ScBiAg2Se4 (P2/m, no. 10), valence-band holes by HSE06 + SOC => thermoelectric power at 900 K and a carrier density of 1e+18 cm⁻³ 406 uV/K, thermoelectric power at 900 K and a carrier density of 1e+19 cm⁻³ 368 uV/K, thermoelectric power at 900 K and a carrier density of 1e+20 cm⁻³ 215 uV/K, thermoelectric power at 900 K and a carrier density of 1e+21 cm⁻³ 96 uV/K
zincospiroffite (Zn2Te3O8), valence-band holes by r2SCAN + SOC (remark: The holes are so heavy that they may hop rather than move in bands, which the calculation assumes) => thermoelectric power at 900 K and a carrier density of 1e+18 cm⁻³ 835 uV/K, thermoelectric power at 900 K and a carrier density of 1e+19 cm⁻³ 637 uV/K, thermoelectric power at 900 K and a carrier density of 1e+20 cm⁻³ 438 uV/K, thermoelectric power at 900 K and a carrier density of 1e+21 cm⁻³ 238 uV/K